First-principles data

According to HSE06 (partly with r²SCAN force constants) + T-matrix and Boltzmann transport, substitutional Si on the P site (SiP) in zinc-blende boron monophosphide (F$\bar{4}$3m, No. 216) (charge state -1, free-carrier scattering neglected, defect concentration 1 × 10²⁰ cm⁻³, T = 300 K, RTA) (remark: the same calculation in r2SCAN missed its lab check on dopants that give free carriers; the change in the bonds probably reaches beyond the atoms calculated) has a phonon frequency (below which 50% of the heat is carried) of 5.5 THz and a phonon mean free path (below which 50% of the heat is carried) of 640 nm.

At the r²SCAN + T-matrix and Boltzmann transport level, substitutional Pd on the In site (PdIn) in bixbyite diindium trioxide (Ia$\bar{3}$, No. 206) (In(S$_6$) site, q = +1, without phonon-carrier scattering, n$_{def}$ = 1e20 cm⁻³, T = 300 K, RTA) (remark: this method missed its lab check on dopants that give free carriers; the defect's scattering is probably a little low) shows a phonon frequency (below which 50% of the heat is carried) of 1.5 THz and a phonon mean free path (below which 50% of the heat is carried) of 120 nm.

According to HSE06 (partly with r²SCAN force constants) + T-matrix and Boltzmann transport, an interstitial Ni atom (Ni$_{\mathrm{i}}$) in α-aluminum(III) oxide (R$\bar{3}$c, No. 167) (defect charge +2, spin moment 2 μ$_B$, concentration 1·10²⁰ cm⁻³, RTA solution at T = 300 K, neglecting scattering by free electrons and holes) (remark: the same calculation in r2SCAN missed its lab check on dopants that give free carriers; the defect's scattering is probably a little low; leaves out scattering by the defect's spin or reorientation) has a phonon frequency (below which 50% of the heat is carried) of 3.9 THz and a phonon mean free path (below which 50% of the heat is carried) of 62 nm.

At the PBEsol (partly with r²SCAN force constants) + T-matrix and Boltzmann transport level, substitutional Fe on the Mg site (FeMg) in magnesium monoxide (MgO) (defect charge +1, spin moment 5 μ$_B$, concentration 1·10²⁰ cm⁻³, RTA solution at T = 300 K, neglecting scattering by free electrons and holes) (remark: the same calculation in r2SCAN missed its lab check on dopants that give free carriers; the defect's scattering is probably a little low; leaves out scattering by the defect's spin or reorientation) shows a phonon frequency (below which 50% of the heat is carried) of 6.3 THz and a phonon mean free path (below which 50% of the heat is carried) of 29 nm.

According to r²SCAN + T-matrix and Boltzmann transport, Au on Ge's site in diamond-cubic Ge (Fd-3m) (charge -1, no free-carrier scattering, 1e20 defects/cm³, 300 K, relaxation-time approximation) (remark: this method missed its lab check on dopants that give free carriers; rough, as its electronic state depends on the k-points; sensitive to a small gap between the defect's levels) has a phonon frequency (below which 50% of the heat is carried) of 1.7 THz and a phonon mean free path (below which 50% of the heat is carried) of 82 nm.

According to PBEsol (partly with r²SCAN force constants) + T-matrix and Boltzmann transport, a substitutional S atom (SSi) in elemental silicon (Si) (charge state +1, 1 unpaired electron, free-carrier scattering neglected, defect concentration 1 × 10²⁰ cm⁻³, T = 300 K, RTA) (remark: the same calculation in r2SCAN missed its lab check on dopants that give free carriers; leaves out scattering by the defect's spin or reorientation; from a small supercell, whose images affect the defect strongly) has a phonon frequency (below which 50% of the heat is carried) of 1.5 THz and a phonon mean free path (below which 50% of the heat is carried) of 1300 nm.

At the PBEsol (partly with r²SCAN force constants) + T-matrix and Boltzmann transport level, substitutional In on the Si site (InSi) in beta-trisilicon tetranitride (1E20 defects/cm3 of charge -3, In shifted off its lattice site (interstitial-like, adjacent vacancy), no phonon scattering by carriers, single-mode RTA, 300 K) (remark: the same calculation in r2SCAN missed its lab check on dopants that give free carriers; the defect's scattering is probably a little low; this method makes the pure crystal's conductivity far too high) shows a phonon frequency (below which 50% of the heat is carried) of 3.7 THz and a phonon mean free path (below which 50% of the heat is carried) of 75 nm.

At the r²SCAN + T-matrix and Boltzmann transport level, Br on C's site in 4H-SiC (P63mc) (4H polytype, hexagonal (h) C site, charge +3, no free-carrier scattering, 1e20 defects/cm³, 300 K, relaxation-time approximation) (remark: this method missed its lab check on dopants that give free carriers; the defect's scattering is probably a little low) shows a phonon frequency (below which 50% of the heat is carried) of 2.4 THz and a phonon mean free path (below which 50% of the heat is carried) of 1600 nm.

At the r²SCAN + T-matrix and Boltzmann transport level, substitutional Cl on the N site (ClN) in aluminium nitride (AlN) (charge state +2, free-carrier scattering neglected, defect concentration 1 × 10²⁰ cm⁻³, T = 300 K, RTA) (remark: this method missed its lab check on dopants that give free carriers; the defect's scattering is probably a little low) shows a phonon frequency (below which 50% of the heat is carried) of 3.1 THz and a phonon mean free path (below which 50% of the heat is carried) of 800 nm.

At the HSE06 (partly with r²SCAN force constants) + T-matrix and Boltzmann transport level, an interstitial Mg atom (Mg$_{\mathrm{i}}$) in zinc-blende GeSi (F$\bar{4}$3m, No. 216) (ordered host, 1×10²⁰ defects per cm³ in charge state +2, at 300 K, within the RTA, excluding free-carrier scattering) (remark: the same calculation in r2SCAN missed its lab check on dopants that give free carriers; the real, disordered material conducts heat much less well) shows a phonon frequency (below which 50% of the heat is carried) of 1.8 THz and a phonon mean free path (below which 50% of the heat is carried) of 1000 nm.

At the HSE06 (partly with r²SCAN force constants) + T-matrix and Boltzmann transport level, substitutional F on the P site (FP) in zinc-blende aluminum monophosphide (q = +2, F relaxed off-site, no electron–phonon scattering, defect density 1e20 cm⁻³, T = 300 K, relaxation time approximation) (remark: the same calculation in r2SCAN missed its lab check on dopants that give free carriers; the defect's scattering is probably a little low) shows a phonon frequency (below which 50% of the heat is carried) of 2.0 THz and a phonon mean free path (below which 50% of the heat is carried) of 290 nm.

At the PBEsol (partly with r²SCAN force constants) + T-matrix and Boltzmann transport level, substitutional Ti on the Ga site (TiGa) in gallium mononitride (GaN) (charge state +1, free-carrier scattering neglected, defect concentration 1 × 10²⁰ cm⁻³, T = 300 K, RTA) (remark: the same calculation in r2SCAN missed its lab check on dopants that give free carriers; the defect's scattering is probably a little low; from a small supercell, whose images affect the defect strongly) shows a phonon frequency (below which 50% of the heat is carried) of 2.6 THz and a phonon mean free path (below which 50% of the heat is carried) of 530 nm.

According to r²SCAN + T-matrix and Boltzmann transport, Ge on Ga's site in zinc-blende GaSb (F-43m) (charge +1, no free-carrier scattering, 1e20 defects/cm³, 300 K, relaxation-time approximation) (remark: this method missed its lab check on dopants that give free carriers; the defect's scattering is probably a little low; the change in the bonds probably reaches beyond the atoms calculated) has a phonon frequency (below which 50% of the heat is carried) of 1.2 THz and a phonon mean free path (below which 50% of the heat is carried) of 590 nm.

At the PBEsol (partly with r²SCAN force constants) + T-matrix and Boltzmann transport level, a substitutional N atom (NC) in diamond (carbon) (charge state +1, free-carrier scattering neglected, defect concentration 1 × 10²⁰ cm⁻³, T = 300 K, RTA) (remark: the same calculation in r2SCAN missed its lab check on dopants that give free carriers) shows a phonon frequency (below which 50% of the heat is carried) of 12 THz and a phonon mean free path (below which 50% of the heat is carried) of 570 nm.

At the HSE06 (partly with r²SCAN force constants) + T-matrix and Boltzmann transport level, substitutional Mg on the Ga site (MgGa) in gallium monophosphide (GaP) (charge state -1, free-carrier scattering neglected, defect concentration 1 × 10²⁰ cm⁻³, T = 300 K, RTA) (remark: the same calculation in r2SCAN missed its lab check on dopants that give free carriers; the defect's scattering is probably a little low) shows a phonon frequency (below which 50% of the heat is carried) of 1.8 THz and a phonon mean free path (below which 50% of the heat is carried) of 620 nm.

According to r²SCAN + T-matrix and Boltzmann transport, substitutional B on the As site (BAs) in gallium monoarsenide (GaAs) (charge state -2, free-carrier scattering neglected, defect concentration 1 × 10²⁰ cm⁻³, T = 300 K, RTA) (remark: this method missed its lab check on dopants that give free carriers; the defect's scattering is probably a little low) has a phonon frequency (below which 50% of the heat is carried) of 1.5 THz and a phonon mean free path (below which 50% of the heat is carried) of 270 nm.